Computed values

With r2SCAN with the coupling to phonons, we obtain for Ir2As (Fm-3m) an electronic specific heat coefficient γ calculated with r2SCAN of 2.38 mJ/(mol K²).
Calculations on tetragonal HfAl₄ (I4/m, No. 87) with DFT (r2SCAN) yield a ρ of 5.58 g/cm³, an energy above the lowest-energy combination of other phases of 145 meV per atom, a cohesive energy of 4.35 eV/atom and a DOS at EF of 0.51 per eV per atom.
Calculations on orthorhombic CuAlSeS (I2₁2₁2₁, No. 24) with hybrid DFT (HSE06) yield a calculated electronic band gap of 2.63 eV.
With r2SCAN, from the Fermi surface, we obtain for cubic perovskite KBiO3 (Pm-3m) a ⟨ωp⟩ of 2.52 eV.
With rev-vdW-DF2, we obtain for trigonal PbI (P3̄m1, No. 164) a ΔHf of -0.11 eV/atom.
Calculations on LiBe2BS4 (I-4) with DFT (r2SCAN) yield a calculated minimum direct band gap of 3.04 eV.
With r2SCAN+rVV10, we obtain for K2PtS2 (Immm) a ΔHf of -1.12 eV/atom.
In the lab, MnO2 (pyrolusite, β, P42/mnm) shows a formation enthalpy of -520.03 kJ/mol. Calculations on γ-MnO₂ (C2/m, No. 12) with hybrid DFT (HSE06) yield a ΔHf of -1.63 eV/atom.
Calculations on trigonal MgIn₂ (P3̄m1, No. 164) with DFT (r2SCAN) yield a ρ of 5.80 g/cm³, an energy above the lowest-energy combination of other phases of 43 meV per atom, a cohesive energy of 2.23 eV/atom and a DOS at EF of 0.39 per eV per atom.
Calculations on cubic RaNbO₃ (Pm3̄m, No. 221) with r2SCAN, for the best-conducting or the mean polarisation yield a lowest plasmon energy (best-conducting or mean polarization) of 2.09 eV.
Calculations on PaPtP (P-6m2) with DFT-PBE yield a cell volume per atom of 19.1 Å³/atom.
Calculations on NaCu2VS4 (P-42m) with DFT (r2SCAN) yield a total magnetic moment per atom of 0.00 μ_B/atom.
Calculations on hexagonal RaAgAu (P6̄m2, No. 187) with anisotropic Eliashberg theory in PBEsol, with spin-orbit coupling yield an anisotropic Eliashberg Tc with SOC of 0.0 K.
Calculations on rhombohedral MgZnSn₂O₆ (R3, No. 146) with a calculation of effective masses (r2SCAN on HSE06's structure, without spin-orbit coupling) yield a mh* along the lightest direction of 3.09 m₀, a hole effective mass in the heaviest direction of 3.26 m₀, a splitting between the top two valence bands at the VBM of 0.22 eV, a closest approach in energy of the next band to the lowest conduction band in the vicinity of the CBM of 4.13 eV, a smallest separation ΔE_min to the next band for near-edge hole states of 0.06 eV and an abs(Ec↑ − Ec↓) of 0.00 eV.
Calculations on orthorhombic NiAsP (Pmn2₁, No. 31) with r2SCAN+rVV10 yield a ΔHf of -0.36 eV/atom.
With r2SCAN+rVV10, we obtain for tetragonal Li₅Al₆H₅ (I4/mmm, No. 139) a ΔHf of -0.23 eV/atom.